Task: estimate the DFT-PBE result for BaPbZr2O6 [Pmm2, orthorhombic] (under biaxial strain of +1% in the (001) plane).
Answer: E_strain 2.119 meV atom⁻¹ and half-trace of the in-plane stress tensor (compression negative) 2.467 GPa

Q: What does rigid-ion Morse (force field) give for Ba2SrTi3O9 [Cmmm] (+2% biaxial strain in the (001) plane, other dimensions held)?
A: The E_strain is 10.64 meV atom⁻¹ and the half-trace of the in-plane stress tensor (compression negative) is 6.420 GPa.

Q: What does PET-MAD-S 1.6 (machine-learned potential) give for Cd3S2Se [C2/m, monoclinic] (-3.6% biaxial (001) strain at constant perpendicular cell length)?
A: The E_strain is 32.77 meV atom⁻¹ and the half-trace of the in-plane stress tensor (compression negative) is -7.506 GPa.

Task: estimate the Stillinger-Weber (force field) result for Cd7HgS8 [Cm, monoclinic] (+2% biaxial (010) strain at constant perpendicular cell length).
Answer: E_strain 9.077 meV atom⁻¹ and half-trace of the in-plane stress tensor (compression negative) 2.829 GPa

Task: estimate the PET-OMat-S (machine-learned potential) result for ZrWTe8 [P422] (+0.8% uniaxial strain along [110]).
Answer: E_strain 0.288 meV atom⁻¹ and uniaxial stress σ (positive in tension) 0.370 GPa

Q: What does GFN1-xTB (tight binding) give for In6PNAs4 [Pmm2] (+2.4% biaxial strain in the (001) plane)?
A: The E_strain is 4.955 meV atom⁻¹ and the half-trace of the in-plane stress tensor (compression negative) is 1.306 GPa.

Q: What does DFT-PBEsol give for Mg2SnGeO6 [R3, rhombohedral] (-0.8% strain applied along the [1-100] axis)?
A: The E_strain is 0.597 meV atom⁻¹ and the uniaxial stress σ (positive in tension) is -2.049 GPa.

Q: What does DFT-PBE give for a 2D sheet of TiSnSe4 (in-plane εxx = εyy = +1.2%)?
A: The E_strain is 2.151 meV atom⁻¹ and the mean in-plane stress (σxx + σyy)/2 (negative in compression) is 0.828 N/m.

Q: What does DFT-PBE give for In3Ga3As5Sb [Pm, monoclinic] (strained +2.25% in shear between [001] and [010])?
A: The E_strain is 1.044 meV atom⁻¹ and the shear stress σs is 0.552 GPa.

Task: estimate the rigid-ion Morse (force field) result for Sr2ZrO4 [Pbam, orthorhombic] (under biaxial strain of +0.5% in the (010) plane).
Answer: E_strain 0.401 meV atom⁻¹ and half-trace of the in-plane stress tensor (compression negative) 0.830 GPa

Q: What does PET-OMAD-S (machine-learned potential) give for Hf5Zr2C7 [I4/mmm, tetragonal] (-3% biaxial (001) strain at constant perpendicular cell length)?
A: The E_strain is 44.70 meV atom⁻¹ and the half-trace of the in-plane stress tensor (compression negative) is -21.26 GPa.

Task: estimate the MACE-MPA-0 (machine-learned potential) result for InGaScAlO6 [R3, rhombohedral] (+3% uniaxial deformation along [0001], cell otherwise fixed).
Answer: E_strain 8.251 meV atom⁻¹ and uniaxial stress σ (positive in tension) 8.030 GPa